DFT results

According to HSE06 on r2SCAN+rVV10 geometries, HfS2, P-3m1 phase, with 5.56% of S replaced by N (1.7 × 10^21 cm^-3) (layered bulk, periodic dopants (q = 0), undoped r2SCAN+rVV10 cell, w/o SOC) (remark: this method missed its lab check) has a theoretical doping-induced change in the separation of the host-like conduction and valence band edges of 0.211 eV.
According to PBEsol, O diffusion along the Σ17 (530)[001] symmetric tilt grain boundary in bcc Mo (remark: the same calculation in r2SCAN missed its lab check; the path in the bulk is nearly flat, and its top is unsure) has a change in diffusion activation energy from bulk to boundary (direction of lowest activation energy) of 1.06 eV and a ΔQ + E_seg for the direction of lowest activation energy, with ΔQ = Qgb − Q_bulk of -1.18 eV.
According to r2SCAN, an Y atom occupying an Al lattice site in RuAl (Pm-3m) (chemical-potential range limited by precipitation of the pure elements or by vacancies forming spontaneously, without other compounds as competing phases) (remark: not checked against measurements) has a solution energy of Y under Ru-rich conditions, relative to bulk Y of 0.61 eV and a solution energy of Y under Al-rich conditions, relative to bulk Y of 2.04 eV.
According to HSE06//r2SCAN+rVV10, the removal of one surface atom as InCl(g) on Cl/In0.5Ga0.5As(110) with 5.5 Cl atoms nm⁻² adsorbed on the originally clean surface (A = 1.46 nm² per surface cell) (remark: not checked against measurements; a rebuilt layer, which a real surface needn't reach; an upper bound; the alloy is an ordered stand-in) has an energy cost of removal at the easiest site found, with any ligands abstracted from the surface of 1.93 eV.
At the LAK on r2SCAN geometries level, an H atom (neighbours Ga at 1.68 Å (which has 4 O), Zn at 1.86 Å (4 O); nearest O at 2.44 and 2.47 Å) at interstitial H (charge -1; as H on metal; nearest metals Ga at 1.7 Å, Zn at 1.9 Å, Zn at 2.6 Å, Ga at 3.1 Å and Ga at 3.3 Å) in amorphous In-Ga-Zn-O (In:Ga:Zn = 1:4:1) (remark: such values missed their lab check, which had only other elements; a learned potential made the glass; usually not the lowest form at this charge) shows a C_Q (e²qQ/h) of ²H of 0.043 MHz and a quadrupolar asymmetry of 0.53.
According to ωB97M-V/SMD//B3LYP-D4, the aqueous cleavage of the Sc-N bond of ScF2(H2O)-NHSc(OH)2(H2O) (a cluster model of ScN) by HF with H3O⁺ (3 further explicit waters, etchant at 1 mol/L, its parts already together, a path on which the metal first binds the new group) (remark: this method missed its lab check; the metal has fewer neighbors than in many solids, so may react far more easily than its film; the metal may hold too few waters; ωB97M-V's barriers on metals are below measured ones; forms with a further bridge, which can be much lower, were left out) has a gas-phase electronic contribution to the activation free energy at 25 °C of 134.7 kJ/mol, a continuum solvation contribution to ΔG‡ at 25 °C of -72.4 kJ/mol, a ΔZPE‡ at 25 °C of -4.7 kJ/mol, a ΔH_therm contribution to ΔG‡(25 °C) of -2.4 kJ/mol and a −TΔS contribution to ΔG‡ at 25 °C of 3.9 kJ/mol.
At the RPBE//r2SCAN+rVV10 level, the etch step *CoF + *F → CoF2(g) (the Co is an adatom, and takes F from the terrace) on Co(0001) with 4.8 F per nm² on its terrace (0.84 nm² cell) (remark: not checked against measurements) shows a ΔE‡ relative to the initial state of 0.36 eV and a reverse barrier height referenced to the adsorbed products of 0.38 eV.
According to TASK, N-on-O substitution near the SiO2/polar GaN interfaces (6.0 Å deep in a-SiO2 on N-face GaN (000-1), interface 2, 2 Si neighbours) (remark: one site in one model; the same calculation in HSE06 missed its lab check) has a trap energy ET − EV for the 0/-1 transition, with respect to the GaN valence band of 2.39 eV.
According to ωB97M-V/SMD//B3LYP-D4, the oxidative attack of aqueous H2O2, together with HF, on the Si–Ge bond of the SiGe model cluster SiH3-GeH3 (stepwise oxidation by 1 molar preassociated etchant with 3 added explicit waters) (remark: this method missed its lab check; ωB97M-V's barriers for Ge and SiGe are far above those from measured etch rates) has a free energy of activation ΔG_act (25 °C, max. rise from reactants or any prior minimum) of 130.7 kJ/mol and a log10 of the per-bond transition state theory rate in s⁻¹ at 25 °C with 1 M preformed etchant complex of -10.1.
According to PBE0-D3(BJ)//ωB97X-D3(BJ), the gas-phase dissociation Ti(NHtBu)(OMe)3 → Ti(OMe)3 + NHtBu (remark: not checked against measurements) has a 0 K bond dissociation energy of 3.16 eV.
According to HSE06 ΔSCF on r2SCAN+rVV10 geometries, a Ta atom (bonded to 5 Cl, and to F of the surface) of intact adsorbed TaCl5 on fluorinated (-111) face of monoclinic-phase HfO2 carrying 18.3 fluorine atoms per square nanometer (adsorbate coverage of 0.76 per nm²) (remark: its lab check passed, but had no case like this; the surface is metastable, as it has a lower form; partly dissociated, with a bond stretched by over 18%; its calibration, in a metal, may not carry over; a bond of the surface opens; less sure for a transition metal in a compound) has a Ta 4f7/2 binding energy (referenced to the vacuum level of the adsorbate-free surface, calibrated to one measured line) of 34.42 eV.
According to r2SCAN, a Ga atom (bonded to 4 O; to 5 O without the defect; 3.73 Å from the defect) at an O vacancy with one H 3.9 Å away (charge +1; as H on metal; the missing O was bonded to 3 Ga; the metals nearest to the vacant site are Ga at 1.8 Å, Ga at 2.1 Å, Ga at 2.4 Å, Ga at 2.9 Å and Ga at 3.2 Å) in amorphous Ga-Zn oxide (Ga:Zn = 5:1) (remark: such values missed their lab check; a learned potential made the glass) has a C_Q (e²qQ/h) of ⁷¹Ga of 15.7 MHz and a quadrupolar asymmetry of 0.20.
At the DD-PBE0 on HSE06 geometries level, a Mg atom occupying an Al lattice site adjacent to a Ga atom occupying an Al lattice site in α-Al2O3 (R-3c) (charge 0, spin 1/2, about C1 symmetry, nucleus: Al with 6 O at 1.83 to 2.01 Å, 1.84 Å from the atom with the most spin) shows an aluminum-27 nuclear quadrupole coupling eQV_zz/h of 2.82 MHz and a spin density integrated over the atom's Voronoi cell of -0.008 electrons.
According to r2SCAN+rVV10, a CaTiO3/CaZrO3 superlattice (perovskite structure, (111) orientation) (cation planes per layer: 3/1, stress: 0, space group: P21/c, axes: pseudocubic, a ≤ b ≤ c) (remark: this method missed its lab check) has a frequency of the a-polarised soft phonon of 103 cm-1, a frequency of the b-polarised soft phonon of 94 cm-1, a soft-mode wavenumber along c of 94 cm-1, a fraction of the a-axis ionic permittivity due to the soft mode of 0.24, a Δε_soft/ε_ion along b of 0.12 and a relative contribution of the soft mode to the lattice dielectric constant along c of 0.12.
According to HSE06, a S substitutional adjacent to an Al substitutional in Ge (total spin moment of 1 μB in the 0 charge state and 0 μB in the -1 charge state) (remark: it has rearranged away from the named sites; from an extrapolated curve; such values missed their lab check) has an energy released on relaxing charge state 0 from the equilibrium geometry of charge state -1 to its own of 0.64 eV.
At the TASK on r2SCAN geometries level, Mo-doped cubic SrTiO3 (Pm-3m) with 6.25% of the Ti sites substituted (1.0×10²¹ cm⁻³) (periodic array of neutral dopants, at the undoped r2SCAN lattice, site symmetry m-3m, no spin-orbit coupling) (remark: not checked against measurements; another form is close in energy, and other methods may prefer it; its carriers are neither clearly free nor bound) shows a total moment μ_tot per dopant of 2 μ_B, a Mo magnetic moment of 1.30 μ_B and a magnetization on the sites adjacent to Mo of -0.09 μ_B.